Simulation summary

LAK on r2SCAN geometries predicts that a Ga atom (bonded to 4 O; 3.65 Å from the defect) at interstitial H (charge +1; as a hydroxyl; nearest metals Ga at 2.4 Å, Ga at 2.5 Å, Ga at 2.6 Å, Ga at 3.0 Å and Ga at 3.4 Å) in amorphous InGaO_x (In/Ga = 1/5) (remark: such values missed their lab check; a learned potential made the glass; the sign means little, as η is near 1) has a gallium-71 quadrupolar coupling C_Q of -10.6 MHz. LAK on r2SCAN geometries predicts that a Ga atom (neighbours O at 1.80, 1.88 and 2.01 Å; H at 1.57 Å; nearest metal In at 3.18 Å; 1.57 Å from the defect) at an O vacancy holding one H (charge -1; as H on metal; the missing O was bonded to 1 In, 1 Ga and 2 Zn; nearest metals Ga at 1.8 Å, Zn at 2.1 Å, In at 2.4 Å, Zn at 2.7 Å and Ga at 3.2 Å) in amorphous InGaZnO_x (In/Ga/Zn molar ratio 3/2/1) (remark: such values missed their lab check; a learned potential made the glass; it may ionize in a larger cell; metals trap two of the electrons, and in HSE06 such forms are almost never as stable as charge +1; the sign means little, as η is near 1) has a gallium-71 quadrupolar coupling C_Q of -26.5 MHz and an electric field gradient asymmetry parameter of 0.94. HSE06 on r2SCAN geometries gives a Ga atom (neighbours O at 1.83, 1.83 and 1.86 Å; H at 1.63 Å; nearest metal Zn at 3.07 Å; 1.63 Å from the defect) at interstitial H (charge -1; as H on metal; nearest metals Ga at 1.6 Å, Zn at 1.8 Å, Ga at 3.0 Å, Ga at 3.1 Å and Ga at 3.2 Å) in amorphous GaZnO_x (Ga/Zn = 2/1) (remark: such values missed their lab check; a learned potential made the glass; usually not the lowest form at this charge; includes a lasting rearrangement of the glass) a gallium-71 quadrupolar coupling C_Q of 11.3 MHz and an electric field gradient asymmetry parameter of 0.79. LAK on r2SCAN geometries gives a Ga atom (bonded to 5 O at 1.87 to 2.03 Å) (the higher in coupling of 2 such) in amorphous-phase Ga2O3 (defect-free quenched configuration #7) (remark: such values missed their lab check; a learned potential made the glass) a gallium-71 quadrupolar coupling C_Q of 19.8 MHz. LAK on r2SCAN geometries gives a Ga atom (bonded to 4 O at 1.84 to 1.91 Å) (the lower in coupling of 2 such) in amorphous InGaZnO_x (In/Ga/Zn molar ratio 1/2/1) (defect-free quenched configuration #6) (remark: such values missed their lab check; a learned potential made the glass) a gallium-71 quadrupolar coupling C_Q of 24.4 MHz. LAK on r2SCAN geometries gives a Ga atom (bonded to 5 O at 1.88 to 1.96 Å) in amorphous InGaO_x (In/Ga = 2/1) (defect-free quenched configuration #5) (remark: such values missed their lab check; a learned potential made the glass) a gallium-71 quadrupolar coupling C_Q of 23.9 MHz. LAK on r2SCAN geometries predicts that a Ga atom (bonded to 4 O; 3.37 Å from the defect) at an O vacancy (charge +2; the missing O was bonded to 2 Ga and 1 Zn; nearest metals Ga at 2.0 Å, Ga at 2.1 Å, Zn at 2.5 Å, Ga at 3.3 Å and Ga at 3.4 Å) in amorphous Ga-Zn oxide (Ga:Zn = 1:1) (remark: such values missed their lab check; a learned potential made the glass; the sign means little, as η is near 1) has a gallium-71 quadrupolar coupling C_Q of 12.3 MHz. r2SCAN predicts that a Ga atom (bonded to 4 O; 1.99 Å from the defect) at an O vacancy (charge +2; the missing O was bonded to 2 Ga and 1 Zn; nearest metals Ga at 1.6 Å, Ga at 2.0 Å, Zn at 2.4 Å, Ga at 3.3 Å and Zn at 3.3 Å) in amorphous In-Ga-Zn oxide (In:Ga:Zn = 1:3:6) (remark: such values missed their lab check; a learned potential made the glass; includes a lasting rearrangement of the glass) has a gallium-71 quadrupolar coupling C_Q of 18.8 MHz and an electric field gradient asymmetry parameter of 0.85.